Simulation summary

We ran PBEsol ΔSCF on r2SCAN+rVV10 geometries on a surface In atom (bonded to 4 O; 0.7 Å below the adsorbate-free surface's top heavy atom) beside reacted GaEt3 (split into C4H10Ga (on O) and C2H5 (on Ga)) on pristine surface of amorphous InGaZnO$_{4}$ (surface coverage 0.86 nm⁻²) (remark: its lab check passed, but had no case like this; one small patch, and a learned potential made the glass; its calibration, in a metal, may not carry over; other products may be lower) and found that its core-level In 3d5/2 binding energy (from the vacuum level of the adsorbate-free surface, calibrated to one measured line) is 450.51 eV.